Compound	Case	Method	Remark	Segregation energy, E_seg = E(segregated) − E(most stable site in bulk Cu) [eV]
interstitial carbon at the asymmetric 35.4° Σ27 grain boundary (1 -4 1)/(-11 -4 5) in face-centred cubic copper	MLIP stability rank 3/65 (rank 1 most stable), solute coverage 1.23 atoms/nm²	DFT (PBEsol)	not checked against measurements	-0.88